Calculated properties

the reaction Pt(acac)2(g) + 3 SiH2I2(g) → PtSi(s) + 2 CH3C(O)CHCCH2(g) + 2 SiI2(g) + H2(g) + 2 H2O(g) + 2 HI(g), acac: acetylacetonate by r2SCAN+rVV10//rev-vdW-DF2 (remark: this method missed its lab check, putting depositions too far uphill) -> reaction energy from total electronic energies 5.52 eV, ΔG_rxn (200 °C, each gas at 1 bar) 1.36 eV, ΔG_rxn (300 °C, each gas at 1 bar) 0.56 eV, ΔG_rxn (400 °C, each gas at 1 bar) -0.24 eV
reaction Ru(Me-amd)2(CO)2(g) + 8 O3(g) → Ru(s) + 4 CO2(g) + 4 HCN(g) + 2 CO(g) + 7 H2(g) + 8 O2(g), Me-amd: N,N'-dimethylacetamidinate by r2SCAN+rVV10//rev-vdW-DF2 (remark: this method missed its lab check, putting depositions too far uphill) -> reaction energy from total electronic energies -19.45 eV, ΔG_rxn (200 °C, each gas at 1 bar) -31.58 eV, ΔG_rxn (300 °C, each gas at 1 bar) -33.76 eV, ΔG_rxn (400 °C, each gas at 1 bar) -35.92 eV
reaction Rh(acac)3(g) + 9 HCHO(g) → Rh(s) + 9/2 C2H4(g) + 15 CO(g) + 21/2 H2(g), acac: acetylacetonate by RPBE//rev-vdW-DF2 (remark: this method missed its lab check, putting depositions too far uphill) -> reaction energy from total electronic energies 10.72 eV, ΔG_rxn (200 °C, each gas at 1 bar) -5.55 eV, ΔG_rxn (300 °C, each gas at 1 bar) -8.38 eV, ΔG_rxn (400 °C, each gas at 1 bar) -11.21 eV
reaction Ta(CH3O)5(g) + 2 SiCl4(g) → TaSi2(s) + 5 CO(g) + 7/2 H2(g) + 8 HCl(g) by RPBE//rev-vdW-DF2 (remark: this method missed its lab check, putting depositions too far uphill) -> reaction energy from total electronic energies 14.49 eV, ΔG_rxn (200 °C, each gas at 1 bar) 3.90 eV, ΔG_rxn (300 °C, each gas at 1 bar) 2.08 eV, ΔG_rxn (400 °C, each gas at 1 bar) 0.25 eV
reaction IrCp(CO)2(g) + 25/2 O3(g) → Ir(s) + 5 CO2(g) + 2 CO(g) + 25/2 O2(g) + 5/2 H2O(g) by RPBE//rev-vdW-DF2 (remark: this method missed its lab check, putting depositions too far uphill) -> reaction energy from total electronic energies -43.18 eV, ΔG_rxn (200 °C, each gas at 1 bar) -48.84 eV, ΔG_rxn (300 °C, each gas at 1 bar) -50.05 eV, ΔG_rxn (400 °C, each gas at 1 bar) -51.23 eV
reaction RhCp(CO)2(g) + 3/2 SiH2Cl2(g) → RhSi(s) + CpH(g) + 1/2 SiCl2(g) + 2 CO(g) + 2 HCl(g) by rev-vdW-DF2 (remark: this method missed its lab check, putting depositions too far uphill) -> reaction energy from total electronic energies 1.84 eV, ΔG_rxn (200 °C, each gas at 1 bar) -0.20 eV, ΔG_rxn (300 °C, each gas at 1 bar) -0.60 eV, ΔG_rxn (400 °C, each gas at 1 bar) -0.99 eV
the reaction MoOCl4(g) + 2 H2(g) → Mo(s) + 1/2 O2(g) + 4 HCl(g) by RPBE//rev-vdW-DF2 (remark: this method missed its lab check, putting depositions too far uphill) -> reaction energy from total electronic energies 3.04 eV, ΔG_rxn (200 °C, each gas at 1 bar) 1.96 eV, ΔG_rxn (300 °C, each gas at 1 bar) 1.73 eV, ΔG_rxn (400 °C, each gas at 1 bar) 1.52 eV
reaction Ti(N(CH3)2)4(g) + 3/2 [AlCl3]2(g) + 5/2 H2(g) → Al3Ti(s) + 4 CH3NCH2(g) + 9 HCl(g) by r2SCAN+rVV10//rev-vdW-DF2 (remark: this method missed its lab check, putting depositions too far uphill) -> reaction energy from total electronic energies 17.04 eV, ΔG_rxn (200 °C, each gas at 1 bar) 10.85 eV, ΔG_rxn (300 °C, each gas at 1 bar) 9.71 eV, ΔG_rxn (400 °C, each gas at 1 bar) 8.56 eV
the reaction Mo(C6H6)2(g) + 2 SiH4(g) → MoSi2(s) + 2 C6H6(g) + 4 H2(g) by r2SCAN+rVV10//rev-vdW-DF2 (remark: this method missed its lab check, putting depositions too far uphill) -> reaction energy from total electronic energies -3.32 eV, ΔG_rxn (200 °C, each gas at 1 bar) -5.08 eV, ΔG_rxn (300 °C, each gas at 1 bar) -5.43 eV, ΔG_rxn (400 °C, each gas at 1 bar) -5.78 eV
the reaction TiCl4(g) + Si2Cl6(g) + 5 H2(g) → TiSi2(s) + 10 HCl(g) by r2SCAN+rVV10//rev-vdW-DF2 (remark: this method missed its lab check, putting depositions too far uphill) -> reaction energy from total electronic energies 7.93 eV, ΔG_rxn (200 °C, each gas at 1 bar) 5.79 eV, ΔG_rxn (300 °C, each gas at 1 bar) 5.35 eV, ΔG_rxn (400 °C, each gas at 1 bar) 4.91 eV
reaction 3 Mo(C6H6)2(g) + 6 SiH2I2(g) → Mo3Si(s) + 6 C6H6(g) + SiI4(g) + 4 SiI2(g) + 6 H2(g) by r2SCAN+rVV10//rev-vdW-DF2 (remark: this method missed its lab check, putting depositions too far uphill) -> reaction energy from total electronic energies 0.41 eV, ΔG_rxn (200 °C, each gas at 1 bar) -5.11 eV, ΔG_rxn (300 °C, each gas at 1 bar) -6.18 eV, ΔG_rxn (400 °C, each gas at 1 bar) -7.27 eV
the reaction 3/2 [RhCl(PF3)2]2(g) + 11/4 Si2H6(g) → Rh3Si4(s) + 6 PF3(g) + 3/2 SiCl2(g) + 33/4 H2(g) by optB88-vdW//rev-vdW-DF2 (remark: this method missed its lab check, putting depositions too far uphill) -> reaction energy from total electronic energies -2.37 eV, ΔG_rxn (200 °C, each gas at 1 bar) -10.35 eV, ΔG_rxn (300 °C, each gas at 1 bar) -11.84 eV, ΔG_rxn (400 °C, each gas at 1 bar) -13.31 eV